formula; space group; method; N(E) within ~0.2 eV of EF [states/eV per atom]; mean carrier speed at the Fermi energy [10⁵ m/s]; free-carrier plasma energy averaged over all directions [eV]; ⟨ρλ⟩ (orientational average) [10⁻¹⁶ Ω m²]
SrCaPtCu; F4̄3m; r²SCAN; 0.521; 6.113; 5.120; 13.27